Formula  Space group  System  Method  Remark  Result  lab value
Ba2TiMn3As4O2  Fmmm  -  PBEsol  not the ground state  electronic density of states near the Fermi level (within about 0.4 eV) 0.562 states/eV per atom; spin polarization P close to the Fermi level -15.48 %; GH 41.49 GPa; Hill-averaged Young's modulus 105.1 GPa; largest normal-mode wavenumber at the simulation cell's Brillouin-zone center 563.1 cm^-1; max. atomic spin moment ms 2.750 μ_B  -
NaRbZnS2  P3m1  -  PET-OMat-S (machine-learned potential)  without LO-TO splitting  maximum zone-center phonon frequency (no LO-TO splitting) 282 cm^-1  -
IrAl₂  Immm, No. 71  cell parameters taken from NiAl₂  LDA  -  electronic density of states near the Fermi level (within about 0.2 eV) 0.297 states/eV per atom; mean Fermi speed 5.861 10⁵ m/s  -
SiO2  I-42d  -  r2SCAN  -  relative permittivity εr (electronic contribution, averaged over directions) 2.151; long-wavelength refractive index n∞ averaged over polarisation directions 1.466; birefringence (ne − no) 0.003  SiO2 (amorphous): refractive index 1.458 (visible); SiO2 (phase not stated): electronic permittivity 2.3 (square of refractive index); SiO2 (quartz, P3121): size of the birefringence 0.009 (approximate value)
Ti₃AlN₂ MAX phase  -  -  LDA  -  electronic density of states near the Fermi level (within about 0.4 eV) 0.464 states/eV per atom  -
In₇Sn₂  P3̄1m, No. 162  (112̄0) biaxial strain, ε∥ = +1.6%, ε⊥ = 0  PET-OMat-S (machine-learned potential)  without LO-TO splitting  maximum zone-center phonon frequency (no LO-TO splitting) 79 cm^-1  -
Ca₃Sb₂S₄Te₂  R3̄m, No. 166  (0001)-plane biaxial strain: -1.5%  rVV10  -  energy relative to the unstrained structure 3.613 meV atom⁻¹; average in-plane stress (tensile positive) -1.462 GPa  -
Si₂CGe  I4̄2d, No. 122  -  PET-OMAD-S (machine-learned potential)  -  atomic volume 14.8 Å3/atom  -